Computed values

N5 Ti2 V1 Zr2 (space group R3m, #160), carbon-for-nitrogen substitution (next to 3 V and 3 Zr), 1-in-20 replacement | DFT (r2SCAN) (remark: doubtful: the cells may be in different spin or electronic states, so their differences needn't come from the stated change) | spin polarization P close to the Fermi level: 0.78 % | M_tot per cell: 0.425 μB | maximum site-projected spin moment: 1.646 μB
Ge3 Nb1 Ti4 (space group I4/mcm, #140), (101) slab, 6.8-Å-thick slab | DFT (r2SCAN) | surface energy: 1.87 J/m^2
MnP-type tungsten phosphide, indium-for-tungsten substitution, 1-in-16 replacement | hybrid DFT (HSE06) | density of states within about 0.4 eV of the Fermi energy: 0.332 states/eV per atom
CaPdRuGe2 (space group I-4m2), Cu substituting for Pd, 1 in 5 | BLYP (remark: doubtful: it includes the strain energy of another functional's geometry) | ΔE_sub: 1.10 eV
Pt5Cu4 (space group I4/mmm) | MGGAC | theoretical band-gap energy: 0.00 eV
Co1 S2 Ti3 Zr3 (space group P-62m, #189) | hybrid DFT (HSE06) | incompressibility: 154 GPa
Ag1 K1 O2 (space group Cmcm, #63) | DFT (r2SCAN) | V/N: 18.6 Å^3/atom
Mo1 Se2 Te2 V1 (space group P3m1, #156), antimony-for-molybdenum substitution, 1-in-4 replacement | DFT (PBEsol) (remark: doubtful: it includes the strain energy of another functional's geometry) | ΔE_sub: 3.68 eV